## O at the Mo/TaN coincidence phase boundary, (110) plane of Mo against the N-terminated (0001) plane of WC-type TaN, one solute atom per 1.05 nm², with TaN strained 1.4% and -0.7% to fit a 15:14 surface-cell match at 0.4° rotation
RPBE results
remark: not checked against measurements; an idealized interface, with no sites tried inside the TaN
ΔE_seg for the lowest-energy segregation site, bulk Mo interstitial reference (negative = attractive): -2.11 eV

## the gas-phase protolysis NbF5 + HN(CH3)2 → Nb(N(CH3)2)F4 + HF
PW6B95-D3(BJ)//ωB97X-D3(BJ) results
remark: the same calculation in ωB97M-V missed its lab check on activation energies; the saddle lies below the separated products
activation enthalpy ΔH‡ at 298 K for the singlet pathway from isolated reactants: 36.1 kJ mol⁻¹

## periodic bulk crystal of TiO2 (space group P42/mnm), etch reaction TiO2(s) + 4 Hacac(g) → Ti(acac)4(g) + 2 H2O(g)
HSE06-D3(BJ)//r²SCAN+rVV10 results
remark: only r2SCAN+rVV10 has a lab check's verdict
overall reaction energy, normalized per atom removed: 1.26 eV

## tetragonal (P42/nmc) ZrO2 with Fe on 6.25% of the cation sites and compensating vacancies on 1.56% of the O sites, stress-free, one quasi-random Zr30Fe2O63 cell
DFT (PBEsol) results
remark: the same calculation in r2SCAN+rVV10 missed its lab check; the cell is held, and may deform if free
ε_r^S (static, mean): 50.5
minimum principal static dielectric constant (clamped, constant strain): 21.3
intermediate principal static dielectric constant at constant strain: 60.9
largest principal static dielectric constant at fixed strain: 69.3

## C (space group No. 227), point defect Co_C, 1E20 defects/cc, defect charge +1, free-carrier scattering off
HSE06 (partly with r²SCAN force constants) + T-matrix and Boltzmann transport results
remark: the same calculation in r2SCAN missed its lab check on dopants that give free carriers; from a small supercell, whose images affect the defect strongly
avg. phonon-defect scattering rate (ΔM only, f = 4 THz): 0.78 ns⁻¹
avg. phonon-defect scattering rate (ΔM only, f = 6 THz): 5.9 ns⁻¹
avg. phonon-defect scattering rate (ΔM only, f = 8 THz): 38 ns⁻¹
avg. phonon-defect scattering rate (ΔM only, f = 12 THz): 370 ns⁻¹
avg. phonon-defect scattering rate (ΔM only, f = 16 THz): 91 ns⁻¹
avg. phonon-defect scattering rate (ΔM only, f = 24 THz): 74 ns⁻¹

## TiBr* + * → Ti* + Br* on Al-terminated Al3Ti(110), with * a surface site
r²SCAN+rVV10//rev-vdW-DF2 results
remark: this method puts whole depositions too far uphill; the program warned about an electronic state
energy change of the surface reaction, each species adsorbed on its own: 0.97 eV

## reaction Ir(EtCp)(chd)(g) + 69/4 O2(g) → Ir(s) + 13 CO2(g) + 17/2 H2O(g), chd: 1,3-cyclohexadiene
r²SCAN+rVV10//rev-vdW-DF2 results
remark: this method missed its lab check, putting depositions too far uphill
reaction energy (electronic): -71.38 eV
thermodynamic driving force as ΔG of reaction at 200 °C, each gas at 1 bar: -72.95 eV
thermodynamic driving force as ΔG of reaction at 300 °C, each gas at 1 bar: -73.36 eV
thermodynamic driving force as ΔG of reaction at 400 °C, each gas at 1 bar: -73.79 eV

## amorphous In-Ga-Zn oxide (In:Ga:Zn = 1:1:2), O atom (neighbours Zn at 1.85 Å (which has 3 O), Ga at 1.88 Å (4 O), In at 2.27 Å (6 O); 3.18 Å from the defect) at an O vacancy (charge +1; the missing O was bonded to 1 In, 1 Ga and 2 Zn; nearest metals In at 1.6 Å, Zn at 2.3 Å, Zn at 2.5 Å, Ga at 2.7 Å and Zn at 3.5 Å)
LAK on r²SCAN geometries results
remark: a learned potential made the glass; this form is never the stable one in HSE06
s-channel spin population in the atom's projector augmented-wave sphere: 0.002 electrons
on-site p spin magnetisation within the PAW radius: 0.072 electrons